Computed values

| Crystal | Space group | System | Theory | Remark | Result |
|---|---|---|---|---|---|
| Ba6SiGeO10 | I-42m, no. 121 | +1% biaxial strain parallel to (110) | r2SCAN meta-GGA | - | cell volume per atom 17.2 Å³ per atom |
| thortveitite-type indium germanate | C2/m, no. 12 | under uniaxial strain of +1% in the [001] direction, other dimensions fixed | GGA-PBEsol | without LO-TO splitting | highest optical phonon frequency at Γ 970 cm-1 |
| AuInP2O6 | C2, no. 5 | - | PBE+D3(BJ) | - | crystallographic density Dx 5.904 g cm⁻³; average nearest-neighbor distance 1.714 Å; lattice constant a 5.329 Å; unit-cell edge length b 9.272 Å; unit-cell edge length c 5.720 Å; conventional-cell β 110.8 degrees |
| Al3Cu | P-3m1, no. 164 | - | PET-OMAD-S (machine-learned potential) | - | E_form -0.03 eV per atom |